With PBEsol, we obtain for a (110) film of Au-Cu-Zn compound AuCu2Zn (about 9 Å thick ({101} on the underlying tetragonal axes), with Hg for the outermost Au) a mean nearest-neighbour (NN) spacing of 2.576 Å, a z_max − z_min of the atomic positions of 7.259 Å and a distance from a substituted site to the nearest host atom in the film of 2.701 Å.

With r2SCAN, we obtain for the (100) surface of vanadium germanide (V5Ge) (space group Cmmm) (10.3 Å film) a mean nearest-neighbour (NN) spacing of 2.522 Å, a slab thickness between the outermost nuclei of 8.248 Å and a minimum distance between any two atoms of 2.487 Å.